Simulation summary

F$_6$K$_2$MnNa in I4/mmm by r2SCAN + SOC => Mn orbital moment for magnetization along the a axis -0.004 μ_B
IrNi$_4$Pt$_3$ in C2/m by r2SCAN + SOC => Ir orbital moment for magnetization along [1 0 0.53] 0.114 μ_B, orbital moment μ$_L$ of Ir for b-axis magnetisation 0.159 μ_B
AuCuPtZn in Pmmm by DFT (r2SCAN) => electric field gradient (EFG) V$_{zz}$ at gold nuclei 20.6 ×10²¹ V/m², asymmetry parameter η of the Au EFG tensor 0.49, absolute value of eQV_zz/h at the gold nucleus 272 MHz, highest Au NQR frequency 141 MHz
Co$_2$Ni$_2$Pt in C2/m by r2SCAN + SOC => orbital moment μ$_L$ of Ni for b-axis magnetisation 0.038 μ_B, orbital moment μ$_L$ of Pt for b-axis magnetisation 0.107 μ_B, Ni orbital moment for magnetization along [0.53 0 1] 0.031 μ_B
Sr8RhZn2 in C2/m by r2SCAN+rVV10 => plasma frequency 1.49 eV, RMS Fermi velocity 2.45 ×10⁵ m/s, ρλ 58.9 ×10⁻¹⁶ Ω m², plasma frequency along the direction where it is lowest 1.19 eV, largest intraband plasma frequency 1.86 eV, electrical resistivity times electron mean free path (ρ·λ) for transport along the best axis 41.4 ×10⁻¹⁶ Ω m²
Au$_2$Sr$_2$Zn in Immm, 197Au Mössbauer parameters by DFT (r2SCAN) => nuclear quadrupole splitting of Au 2.37 mm/s, electric field gradient (EFG) V$_{zz}$ at gold nuclei 22.4 ×10²¹ V/m², asymmetry parameter η of the Au EFG tensor 0.01
AlO$_6$ScTe in P$\bar{3}$1c, Sc$_{\mathrm{Al}}$, at the chemical potential limit most favorable to the defect by r2SCAN with HSE06 band edges (remark: further charges may be stable) => formation energy with the Fermi level at midgap 0.96 eV
O$_2$RbSm in R$\bar{3}$m, vanadium incorporated on the samarium sublattice by r2SCAN with HSE06 band edges (remark: further charges may be stable) => emission linewidth at 300 K for hole capture by the +1 charge state 0.67 eV
stannite Cu2CdGeSe4 in I-42m, neutral Ge vacancy, Ge-rich by DFT (r2SCAN) (remark: ends as Cu on Ge's site beside a vacancy of Cu) => energy of formation 1.51 eV
ordered CdTe$_{0.8}$S$_{0.2}$ in R3m by r2SCAN+rVV10 and r2SCAN => hole-polaron mass m$_{pol}$ 0.76 mₑ
Ir$_2$LaSn$_2$ in I4/mmm, 193Ir Mössbauer parameters by DFT (r2SCAN) => nuclear quadrupole splitting of Ir -0.98 mm/s, electric field gradient (EFG) V$_{zz}$ at iridium nuclei -6.38 ×10²¹ V/m², asymmetry parameter η of the Ir EFG tensor 0.00
Au$_2$IrY$_8$ in C2/m, 193Ir Mössbauer parameters by DFT (r2SCAN) => nuclear quadrupole splitting of Ir -1.50 mm/s, electric field gradient (EFG) V$_{zz}$ at iridium nuclei -9.45 ×10²¹ V/m², asymmetry parameter η of the Ir EFG tensor 0.44